DFT results

AlCrN2Ti4 (space group P-6m2) by DFT-PBEsol → frequency of the lowest Γ-point optical mode (negative values denote imaginary frequencies) 78.04 1/cm
Hf3S4Se4Ti (space group Cm) by PET-OMAD-S+D3(BJ) (machine-learned potential) → frequency of the lowest Γ-point optical mode (negative values denote imaginary frequencies) 47.75 1/cm
N4TaW3 (space group P-6m2) by PET-OMat-S (machine-learned potential) → frequency of the lowest Γ-point optical mode (negative values denote imaginary frequencies) 56.77 1/cm
Co3Fe2Pd3 (space group P3m1) by DFT-r2SCAN → frequency of the lowest Γ-point optical mode (negative values denote imaginary frequencies) 45.79 1/cm
Ag2W5 (space group C2/m) by EAM (force field) → frequency of the lowest Γ-point optical mode (negative values denote imaginary frequencies) 60.57 1/cm
AlN2SiTi4 (space group P-6m2) by DFT-PBEsol → frequency of the lowest Γ-point optical mode (negative values denote imaginary frequencies) 114.5 1/cm
CdRaSb2Sr (space group Cmc21) by PET-MAD-S 1.6 (machine-learned potential) → frequency of the lowest Γ-point optical mode (negative values denote imaginary frequencies) 38.10 1/cm
FePt2W (space group I4/mmm) by MACE-MPA-0 (machine-learned potential) → frequency of the lowest Γ-point optical mode (negative values denote imaginary frequencies) 111.0 1/cm
Cu7Ni3 (space group C2/m) by EAM (force field) → frequency of the lowest Γ-point optical mode (negative values denote imaginary frequencies) 95.65 1/cm
Si3TaTi2 (space group P2/m) by DFT-PBEsol → frequency of the lowest Γ-point optical mode (negative values denote imaginary frequencies) 53.53 1/cm
TiAlNb2C4 (space group C2/m) by PET-OMat-S (machine-learned potential) → frequency of the lowest Γ-point optical mode (negative values denote imaginary frequencies) 172.2 1/cm
Pd4Ti (space group I4/m) by EAM (force field) → frequency of the lowest Γ-point optical mode (negative values denote imaginary frequencies) 116.5 1/cm
AlMo2 (space group P-3m1) by DFT-PBEsol → frequency of the lowest Γ-point optical mode (negative values denote imaginary frequencies) 189.6 1/cm
Mo6W (space group I4/mmm) by EAM (force field) → frequency of the lowest Γ-point optical mode (negative values denote imaginary frequencies) 87.17 1/cm
Ga4LaSc2 (space group Immm) by DFT-PBEsol → frequency of the lowest Γ-point optical mode (negative values denote imaginary frequencies) 76.10 1/cm
Al2CuNi3 (space group Cmmm) by DFT-PBEsol → frequency of the lowest Γ-point optical mode (negative values denote imaginary frequencies) 145.4 1/cm